{"compound": "amorphous phase of In-Ga-Zn-O with 3:2:1 cation stoichiometry", "system": "O atom (bonded to 3 In at 2.04 to 2.10 Å), pristine, quenched model 3", "method": "LAK on r2SCAN geometries", "remark": "such values missed their lab check; a learned potential made the glass", "quadrupole coupling C_Q of ¹⁷O [MHz]": 5.04}
{"compound": "Ru in place of one Al atom in the top plane of the Al/Ru-terminated RuAl(110) surface", "method": "rev-vdW-DF2", "remark": "this method missed its lab check on pure metals; reference state: magnetic, but relaxed without spin", "segregation energy (from the like site 4.2 Å deep, negative if this site is favored) [eV]": -0.03}
{"compound": "the gas-phase ion-pair formation e⁻ + MnCp(CO)(PH3) → MnCp(CO)⁻ + PH3⁺ + e⁻", "method": "PBE0-D3(BJ)//ωB97X-D3(BJ)", "remark": "not checked against measurements; a ground state's spin is unsure", "thermochemical threshold energy at 0 K [eV]": 9.72}
{"compound": "a-InGaZnO4 terminated by OH at an areal density of 6.9 nm⁻²", "system": "band of the twist of SiH2 bonded to N and O (mixed with the C-C stretch of CH3 bonded to C; one mode per cell) at the reacting site before the step O-H* + O-SiH2(NHtBu)* → (O)2SiH2* + tBuNH2 (earlier: SiH2(NHtBu)2 binds at O-H and loses NHtBu as tBuNH2), computational cell 1.2 nm² in area", "method": "r2SCAN+rVV10", "remark": "not checked against measurements; one small patch, and a learned potential made the glass", "infrared intensity (per cell, field normal to the surface) [km/mol]": 0.5}